Calculated properties

InRuCa2N in P4/mmm was studied in r2SCAN, where its real part of the dielectric constant at a wavelength of 633 nm equals -11 and its imaginary dielectric function ε_2(633 nm) equals 17. Within r2SCAN, Cs2UO9P2 in Pmmn is found to have an electron density-of-states effective mass of 37 m₀, an effective DOS N_c (T = 300 K) of 5.7e+21 per cm³, a CB1–CB2 separation of 0.00 eV, a hole mass of 7.8 m₀, a m*_DOS,h of 5.9 m₀ and a valence band effective density of states N_v at 300 K of 3.6e+20 per cm³. Within r2SCAN, CoTaB2 in Pnma is found to have a mean Bader charge on tantalum atoms of 1.64 e, a mean Bader charge on cobalt atoms of -0.18 e and a mean Bader charge on boron atoms of -0.73 e. Within r2SCAN, BeCaSiO4 in Cm is found to have a VB1–VB2 splitting of 0.70 eV. Within r2SCAN+U, Ca2NiPtO6 in P21/c is found to have a rigidity modulus of 55.7 GPa, a Young's modulus of 148 GPa, a Poisson's ratio of 0.33, a ρ_calc of 6.30 g cm⁻³, a K of 142 GPa and a universal anisotropy of 0.26. Within r2SCAN+rVV10, BaLiTe2 in P4/nmm is found to have a spectral width of the indefinite-permittivity range of 1.68 eV and a mean imaginary part of the interband dielectric function from 800 to 2500 nm of 0.24. Within r2SCAN, ordered AuGa0.5Al1.5 in P-4m2 is found to have an imaginary dielectric function ε_2 (interband only) at 0.5 eV of 34, an imaginary dielectric function ε_2 (interband only) at 0.75 eV of 11, an imaginary dielectric function ε_2 (interband only) at 1 eV of 5.4, an imaginary dielectric function ε_2 (interband only) at 1.25 eV of 3.4, an imaginary dielectric function ε_2 (interband only) at 1.5 eV of 3.1 and an imaginary dielectric function ε_2 (interband only) at 2 eV of 4.0. TaKFr2Te4 in I-42m was studied in r2SCAN+rVV10 shifted to the HSE06 gap, where its real part of the refractive index at 589 nm with the electric field perpendicular to c equals 2.78 and its refractive index at 589 nm for light polarized along c equals 2.61. Within r2SCAN+rVV10 shifted to the HSE06 gap, KCmGeS4 in P2_1 is found to have an E_onset (direct absorption, α = 1/μm) of 3.68 eV, a computed offset of the absorption onset above the band gap of 0.24 eV, an E_onset (direct absorption, α = 10/μm) of 3.94 eV, a direct contribution to the absorption coefficient at 589 nm of 0.00 per μm and a theoretical maximum power conversion efficiency of a 0.5 μm thick solar cell from direct absorption of 0.8 %. Pt5TiMg4 in P4/mmm was studied in r2SCAN, where its ⟨V_Bader⟩(Mg) equals 5.1 Å^3, its ⟨V_Bader⟩(Ti) equals 9.4 Å^3 and its ⟨V_Bader⟩(Pt) equals 25.0 Å^3. Within r2SCAN, ordered IrIn0.5Ga0.5 in P4/mmm is found to have a K_0 of 218 GPa. Within r2SCAN, MgInGa2 in P4/mmm is found to have an electron occupation of the 4p subshell per gallium atom of 2.2 and an occupied Ga 4p band centre relative to E_F of -3.56 eV. Within r2SCAN+rVV10, UCeBa2Se6 in P2_1/c is found to have a zz component of the Ba electric-field-gradient tensor in its principal axis system of -4.46 ×10²¹ V/m², a Ba quadrupolar asymmetry parameter η_Q of 0.17, a Ba NQCC (absolute value) of 25.5 MHz and a highest pure quadrupole resonance frequency of barium of 12.8 MHz. Fe4DyBaO7 in P2_1 was studied in r2SCAN+U, where its 11 component of the elastic stiffness tensor in Voigt notation equals 151 GPa, its 12 component of the elastic stiffness tensor in Voigt notation equals 107 GPa, its 13 component of the elastic stiffness tensor in Voigt notation equals 79.4 GPa, its 22 component of the elastic stiffness tensor in Voigt notation equals 185 GPa, its 23 component of the elastic stiffness tensor in Voigt notation equals 103 GPa and its 33 component of the elastic stiffness tensor in Voigt notation equals 166 GPa. Mo2ZnO7 in P2_1 was studied in r2SCAN, where its electron effective mass m* equals 4.80 m₀. IrRh3Ca2P4 in P-4m2 was studied in r2SCAN, where its Fermi-level density of states g(E_F) in the presence of SOC equals 0.33 per eV per atom and its spin-orbit-corrected cohesive energy E_coh equals 4.98 eV per atom. Pm2BaF8 in C2/m was studied in r2SCAN, where its atomic volume equals 15 Å3/atom. Ga4Sb2O9 in Pbam was studied in r2SCAN, where its K_0 equals 108 GPa. Within r2SCAN+rVV10, Y4PTe3 in I4/mmm is found to have a zz component of the P electric-field-gradient tensor in its principal axis system of -4.13 ×10²¹ V/m² and a P quadrupolar asymmetry parameter η_Q of 0.00. LiMnTiF6 in P321 was studied in r2SCAN+U, where its closest Ti–F contact distance equals 1.96 Å, its closest Li–F contact distance equals 2.00 Å and its closest Mn–F contact distance equals 2.10 Å. PbTlBr2Cl in Cmcm was studied in r2SCAN+rVV10, where its Br NQCC (absolute value) equals 85.0 MHz, its highest pure quadrupole resonance frequency of bromine equals 42.6 MHz, its zz component of the Cl electric-field-gradient tensor in its principal axis system equals 5.19 ×10²¹ V/m², its Cl quadrupolar asymmetry parameter η_Q equals 0.63, its Cl NQCC (absolute value) equals 10.3 MHz and its highest pure quadrupole resonance frequency of chlorine equals 5.46 MHz. MnAg2LaCl8 in P-1 was studied in r2SCAN+U+rVV10, where its m_e* (5° from [110]) equals 2.0 m₀ and its m_e* (8° from [1−10]) equals 27 m₀. Within r2SCAN, Pt2Zr6P in P-62m is found to have a Fermi-level density of states of 0.82 per eV per atom. Within r2SCAN, GaCuCl4 in P-42c is found to have a centre of gravity of the occupied Cl 3p states with respect to the top of the valence band of -3.98 eV.